Computed values

GaSb (F-43m) with S replacing 1.56% of the Sb atoms (2.7×10²⁰ cm⁻³), periodic dopant array, charge state q = 0, cell fixed to the undoped r2SCAN+rVV10 lattice, no SOC / DFT-r2SCAN (remark: the same calculation in HSE06 missed its lab check) / computed host band gap change from the same number of free electrons alone (jellium countercharge, no dopant atoms) 0.000 eV
GaN (P63mc) at a doping level of 2.7×10²¹ cm⁻³ (6.25% substitution of N by Sn), periodic dopants in charge state q = 0, undoped lattice parameters from r2SCAN, w/o SOC / DFT-r2SCAN (remark: not checked against measurements) / total magnetic moment per dopant 0.52 μ_B / site-projected magnetic moment of Sn 0.16 μ_B / magnetic moment on the ligands of Sn 0.09 μ_B
IM2 in H3PO4-assisted H2O cleavage of the Si–N bond of the SiBN model cluster SiF3–NHBH2 in water, 3 further explicit waters, etchant at 1 mol/L, associative path; at this point: adduct / B3LYP-D4/C-PCM / internuclear distance of the scissile Si–N bond to the leaving group 1.747 Å / Si–O distance to the incoming group 1.696 Å / angle θ between the newly formed bond and the bond to the leaving group (LG) 125 °
hydroxylated wurtzite ZnO(10-10), with 3.0 terminal OH, 3.0 bridging OH and 3.0 H2O per nm², Al atom (in AlCl2; bonded to 2 Cl, and to 2 O of the surface) of the adsorbed product of the step O-H* + AlCl3 → O-AlCl2* + HCl, coverage 0.75 per nm² / r2SCAN ΔSCF on r2SCAN+rVV10 geometries (remark: its lab check passed, but had no case like this; its calibration, in a metal, may not carry over; the product may have lower forms) / EB(Al 2p3/2) (adsorbate-free surface E_vac = 0, calibrated to one experimental line) 79.22 eV
amorphous Ta2O5 with 4.7 OH per nm², reaction O-H* + Hf(NEtMe)4 → O-Hf(NEtMe)3* + HNEtMe (first ligand exchange), 1.27 nm² cell / r2SCAN+rVV10 (remark: one patch of a glass that a learned potential made) / difference in surface-normal dipole per cell, reacted surface without any gaseous product minus the step's starting surface (positive towards the vacuum) -0.27 e Å
vacancy of O at the head-to-tail 90° domain wall on (011) in polar orthorhombic (Pca21) Hf0.5Zr0.5O2, a twin that exchanges b and c, by the operation (a,c,b), cations ordered in planes that alternate along a, charge 0, defect at (0.25, 0.75, 0.75) of the non-polar parent's cell, 3-fold O site, one defect per 75 Å² of wall, wall moving with oxygen staying in its cation tetrahedron / PBEsol on r2SCAN+rVV10 geometries (remark: not checked against measurements) / activation energy for motion of an equal area of pristine domain wall 0.068 eV
bare Ni(111), ordered monolayer of the carboxylic acid C3H6O2 (R-COOH → RCOO* + ½ H2, R = ethyl), 5.5 molecules per nm², 2 per cell / rev-vdW-DF2 (remark: not checked against measurements) / monolayer formation energy per molecule from the uncoated substrate and the vapor (negative values favorable) -0.91 eV / grafting energy per unit area from the vapour onto the ungrafted surface (negative = favourable) -5.0 eV/nm² / surface work function prior to functionalisation 5.37 eV
ZnO (P63mc) with La on 1.39% of the Zn sites (5.9×10²⁰ cm⁻³), periodic array of neutral dopants, at the undoped r2SCAN lattice, no spin-orbit coupling / LAK on r2SCAN geometries (remark: the same calculation in HSE06 missed its lab check) / εF − εv 2.321 eV / doping-induced increase in optical bandgap 0.946 eV / electron optical mass 0.402 m_e / bare plasma frequency ωp 1.42 eV